When a sheet of Ge2Sb4SeTe7 in Cm (1 layer) is calculated with rVV10, the cleavage energy Ecl is 0.45 J m⁻².
When HfSiC2 in P3m1 is calculated with LDA, the lattice constant a is 3.335 Å, the unit-cell edge length c is 5.288 Å, the ρ is 7.518 g/cc, the mean nearest-neighbor separation is 1.935 Å and the minimum distance between any two atoms is 1.844 Å.
When boron substituting for carbon (site 3 of 3) in Hf3W3C5 in Cm (20% B substitution) is calculated with PBEsol, the lattice constant a is 5.484 Å, the b lattice parameter is 9.411 Å, the unit-cell edge length c is 5.518 Å, the mean dopant–neighbour distance over the 6 closest atoms is 2.246 Å and the relative variation of the volume per atom is 1.972 %.
We ran PBE on nitrogen substituting for carbon (site 6 of 6) in SnSi5C6 in P3m1 (16.7% N substitution) and found that its lattice constant a is 3.131 Å, its unit-cell edge length c is 16.02 Å, its mean dopant–neighbour distance over the 4 closest atoms is 2.080 Å and its relative variation of the volume per atom is -0.727 %.
When N substituting for O (next to 1 Li and 1 W) in Li2CuW2O8 in P-1 (6.25% N) is calculated with PBEsol, the net spin magnetic moment per cell is 1 Bohr magnetons and the maximum spin magnetic moment on a single atom is 0.362 Bohr magnetons.
When Sn2Ge5Si in P3m1 is calculated with rSCAN (remark: doubtful: it includes the strain energy of another functional's geometry), the formation enthalpy is 0.08 eV atom⁻¹.
We ran PBE on a (010)-oriented Ba2LaNbO6 surface in C2/m (film thickness 9.2 Å) and found that its mean nearest-neighbor separation is 2.171 Å, its distance between the top and bottom atomic planes of the slab is 8.655 Å and its minimum distance between any two atoms is 1.859 Å.
When Ga3Al5Sb8 in Cm is calculated with PBEsol (remark: doubtful: it includes the strain energy of another functional's geometry), the formation enthalpy is -0.13 eV atom⁻¹.